First-principles data

With HSE, we obtain for Li incorporated on the Al sublattice (Li_{Al}) in D0c Pt3Al (1 in every 8 substituted) (remark: doubtful: the cell's symmetry or starting geometry may have kept it from a lower structure) an energy of substitution of 1.9 eV. With HSE, we obtain for the (1 0 0) surface of BaAgBi intermetallic (P4/nmm, no. 129) (7.5-Å-thick slab) a theoretical minimum direct band gap of 0.580 eV. With MS-B86bl, we obtain for neutral B in an interstitial position (B_{i}) in Zr3NiAuCuAl3 (P3, no. 143) (27-atom supercell, referenced to the pure elements) (remark: doubtful: it includes the strain energy of another functional's geometry) an energy of formation of 0.7 eV. Calculations on Ti3Mo3Ge2Si (P-62m, no. 189) with r²SCAN+SOC yield a density of electronic states g(E) within roughly 0.2 eV on either side of the Fermi level of 0.752 states/eV per atom. With GGA-PBEsol, we obtain for a neutral Al vacancy in CaMgAl (C2/m) (36-atom cell, from the pure elements) an energy of formation of 1.1 eV. With SevenNet-0 (machine-learned potential), we obtain for Fe3Co8NiPd intermetallic (Cm, no. 8) a Hill shear modulus of 64.51 GPa, a VRH Young's modulus of 173.3 GPa, a maximum zone-centre phonon frequency ω_max of the modelled cell of 274.0 1/cm, a formation energy referenced to the C2/m phases of Fe3Co8Ni2 and Fe3Co8Pd2 of 6.688 meV per atom, a Poisson's ratio νH in the Hill approximation of 0.343 and a speed of sound (longitudinal, polycrystalline) of 5.465 km s⁻¹. Calculations on Hg incorporated on the In sublattice (Hg_{In}) (next to 1 In and 3 Se) in In2GaSe3 (indium gallium selenide) (C2/m, no. 12) (1 in every 12 substituted) with r²SCAN+D3(BJ) yield a unit cell dimension a of 11.13 Å, a lattice constant b of 3.995 Å, a c lattice constant of 14.92 Å, an average bond length at the dopant site (4 nearest neighbors) of 2.740 Å and a relative variation of the volume per atom of 0.571 %. With rMS-RPBEl, we obtain for Ni incorporated on the Mo sublattice (Ni_{Mo}) in WC-type molybdenum monocarbide (1 in every 18 substituted) a density of electronic states g(E) within roughly 0.4 eV on either side of the Fermi level of 0.297 states/eV per atom. Calculations on a two-dimensional (2D) nanosheet of WReO6 (tungsten rhenium oxide) (Amm2, no. 38) (N = 2 layers) with rev-vdW-DF2 (remark: doubtful) yield a workfunction of 6.0 eV. Calculations on neutral antisite Zn on the Al sublattice (Zn_{Al}) (6-fold site) in Y3Zn2Al7 intermetallic (R-3m, no. 166) (simulation box of 48 atoms) with r²SCAN yield a density of electronic states g(E) within roughly 0.4 eV on either side of the Fermi level of 0.310 states/eV per atom. With HSE, we obtain for Rb4IrO4 (C2/m) an enthalpy of formation of -1.2 eV/atom. Calculations on CaIn2SnBi2 (Pmc21) with OFR2 (remark: doubtful: it includes the strain energy of another functional's geometry) yield an enthalpy of formation of -0.2 eV/atom. With HISS+SOC, we obtain for the (0 1 0) Cd5S2SeTe2 surface (Cm, no. 8) (4.3-Å-thick slab) an electron affinity χ of 3.3 eV. With HSE, we obtain for a (010) film of FrNa2Bi (about 8 Å thick (on the ordered crystal's own axes), with K for the outermost Na) an electron affinity χ of 1.7 eV. With PET-MAD-S 1.6 (machine-learned potential), we obtain for Sc2NS (P63/mmc, no. 194) an incompressibility of 137 GPa. With HSE, we obtain for a (110) slab of LaScAgGa intermetallic (thickness ≈ 13 Å) a density of electronic states g(E) within roughly 0.2 eV on either side of the Fermi level of 0.564 states/eV per atom.